Simulation summary

Formula; Space group; Functional; Remark; Formation energy [eV per atom]
orthorhombic ordered Ta0.5Nb0.5Ru; Pmmm, orthorhombic; PW91; doubtful: it includes the strain energy of another functional's geometry; -0.25
rhombohedral AgCuNiSn; R3m, rhombohedral; PET-OMat-S (machine-learned potential); -; 0.04